Calculated properties

We ran PET-OMat-S (machine-learned potential) on tetragonal ordered In0.25Ga0.75Sb in I-42m (ordered Fmm2 structure) and found that its energy of formation is -0.12 eV/atom. When hexagonal Ti3Al3C5 in P63/mmc is calculated with SevenNet-0 (machine-learned potential), the energy of formation is -0.58 eV/atom. When monoclinic ZrTi3Si3Ge in Pm (biaxially strained by +3.6% in the (001) plane) is calculated with PET-OMat-S (machine-learned potential), the volume is 16.7 Å³/atom. We ran DFT-PBE on monoclinic WGeSi in Cm (biaxially strained by +2% in the (001) plane) and found that its longest distance from W to its first shell of neighbours is 2.810 Å and its strain normal to the (001) plane is -0.812 %. When trigonal ordered W0.5Mo0.5N in P3m1 (biaxially strained by +1% in the (0001) plane) is calculated with DFT-PBE, the density of states within about 0.4 eV of the Fermi level is 0.393 states/eV per atom, the energy relative to the unstrained cell is 3.836 meV/atom and the mean in-plane stress, positive in tension is 5.696 GPa. We ran revTPSS on monoclinic BaPbN2C2S2Cl2 in Pm (ε_[010] = -2.4%, uniaxial) and found that its computed band gap is 3.08 eV. We ran DFT-PBEsol on orthorhombic InAl2P2As in Imm2 and found that its shear modulus (Hill average) is 38.63 GPa, its Young's modulus (Hill average) is 98.98 GPa, its Poisson's ratio (Hill average) is 0.281, its Vickers hardness (empirical estimate) is 5.834 GPa and its longitudinal speed of sound in a polycrystal is 5.837 km/s. When tetragonal HgIn2S4 (mercury indium sulfide) in P-42m is calculated with PET-OMAD-S+D3(BJ) (machine-learned potential), the shear modulus (Hill average) is 17.82 GPa, the Young's modulus (Hill average) is 46.24 GPa, the elastic constant C11 is 53.79 GPa, the elastic constant C12 is 38.57 GPa, the elastic constant C13 is 28.48 GPa and the elastic constant C33 is 47.34 GPa. When MgZn2O3 in P-3m1 is calculated with SevenNet-l3i5 (machine-learned potential), the volume is 10.0 Å³/atom. We ran DFT (r2SCAN) on kesterite-type CZTSe (biaxially strained by -2.25% in the (001) plane) and found that its energy relative to the unstrained cell is 5.826 meV/atom and its mean in-plane stress, positive in tension is -1.792 GPa. We ran DFT-PBEsol on orthorhombic CoNiSi2 in Pmm2 (ε_[001] = -0.5%, uniaxial) and found that its longest distance from Co to its first shell of neighbours is 2.870 Å and its mean transverse strain is 0.148 %. We ran DFT-PBE on NbWMo2 in Fm-3m and found that its density of states within about 0.2 eV of the Fermi level is 0.468 states/eV per atom, its mean Fermi velocity is 6.985 10⁵ m/s, its shear modulus (Hill average) is 111.1 GPa, its Young's modulus (Hill average) is 290.2 GPa, its elastic constant C11 is 444.9 GPa and its elastic constant C12 is 152.5 GPa. When NbMo in Cmm2 (-1.5% biaxial strain in the (001) plane, other dimensions held) is calculated with DFT (r2SCAN), the density of states within about 0.2 eV of the Fermi level is 0.614 states/eV per atom, the energy relative to the unstrained cell is 12.62 meV/atom and the mean in-plane stress, positive in tension is -7.863 GPa. We ran DFT-PBEsol on orthorhombic MgFeF4 in Cmmm and found that its shear modulus (Hill average) is 32.99 GPa, its Young's modulus (Hill average) is 89.63 GPa and its largest spin moment on one atom is 3.575 μB. When InAlN2 in P3m1 (at 20 GPa) is calculated with PET-MAD-S 1.6 (machine-learned potential), the volume is 11.7 Å³/atom. When cubic AgInSn in F-43m is calculated with PBE+D3(BJ), the lowest optical phonon at the zone centre (negative if imaginary) is 72.83 cm⁻¹.